With PBEsol+D3(BJ), we obtain for Mg (Fm-3m) a density of states within about 0.4 eV of the Fermi level of 0.466 states/eV per atom.
With DFT (PBE), we obtain for a substitutional Li impurity at the Pd site (Li$_{\mathrm{Pd}}$) (next to 3 Ni and 9 Pd) in Ni$_{4}$Pd$_{3}$ (R-3m, #166) (8.33% Li) a density of states within about 0.4 eV of the Fermi level of 1.436 states/eV per atom, a spin polarisation near the Fermi level of -54.21 %, a net spin moment of the cell of 13.39 μB and a largest spin moment on one atom of 0.804 μB.
Calculations on W substituting for Nb (site 2 of 2) in TiTaNb2C4 (P4mm) (1 in 8) with r2SCAN+SOC yield a density of states within about 0.4 eV of the Fermi level of 0.326 states/eV per atom.
Calculations on a neutral Hf vacancy in C14 HfAl2 (P63/mmc) (36-atom cell) with DFT (PBEsol) yield a density of states within about 0.4 eV of the Fermi level of 0.358 states/eV per atom.
Calculations on a neutral vacancy on the P sublattice (V$_{\mathrm{P}}$) in SnP$_{3}$ (R-3m, #166) (32-atom cell) with DFT (PBEsol) (remark: doubtful: the average over energy may be far from the value at the Fermi level itself, and can even change the other way) yield a density of states within about 0.4 eV of the Fermi level of 0.243 states/eV per atom.
With AM05, we obtain for a neutral N-on-C antisite in TiZrCN (R3m) (28-atom cell) a density of states within about 0.4 eV of the Fermi level of 0.313 states/eV per atom.
Calculations on a neutral vacancy on the N sublattice (V$_{\mathrm{N}}$) in TaN (P-3m1, #164) (36-atom cell) with DFT (PBEsol) yield a density of states within about 0.4 eV of the Fermi level of 0.344 states/eV per atom.
With DFT (r2SCAN), we obtain for NiCo$_{4}$Si$_{10}$ (C2/m, #12) a density of states within about 0.4 eV of the Fermi level of 0.256 states/eV per atom.
With DFT (PBE), we obtain for a substitutional P impurity at the C site (P$_{\mathrm{C}}$) in Zr$_{2}$CS MAX phase (1 in 8) a density of states within about 0.4 eV of the Fermi level of 0.264 states/eV per atom.
Calculations on L12 Pt$_{3}$Pd with DFT (LDA) (remark: doubtful) yield a density of states within about 0.4 eV of the Fermi level of 1.450 states/eV per atom.
With r2SCAN+rVV10, we obtain for Ni$_{5}$Pt$_{4}$Fe$_{3}$ (Pmmm, #47) a density of states within about 0.4 eV of the Fermi level of 0.646 states/eV per atom, a spin polarisation near the Fermi level of -57.84 % and a largest spin moment on one atom of 3.367 μB.
With DFT (PBE), we obtain for Hf$_{4}$CN$_{2}$ (I-4m2, #119) a density of states within about 0.4 eV of the Fermi level of 0.483 states/eV per atom.
Calculations on spinel Co$_{3}$S$_{4}$ with TPSS yield a density of states within about 0.4 eV of the Fermi level of 0.679 states/eV per atom.
With r2SCAN+SOC, we obtain for a substitutional Zr impurity at the Hf site (Zr$_{\mathrm{Hf}}$) (site 1 of 2) in NbTi$_{2}$Hf$_{2}$N$_{5}$ (R3m, #160) (25% Zr) a density of states within about 0.4 eV of the Fermi level of 0.370 states/eV per atom.
With DFT (PBEsol), we obtain for a substitutional In impurity at the Si site (In$_{\mathrm{Si}}$) (site 4 of 5) in SnSi$_{5}$ (P-3m1, #164) (1 in 30) a density of states within about 0.4 eV of the Fermi level of 0.138 states/eV per atom.
Calculations on InCuSe$_{2}$ (R3m, #160) with DFT (r2SCAN) yield a density of states within about 0.4 eV of the Fermi level of 0.144 states/eV per atom.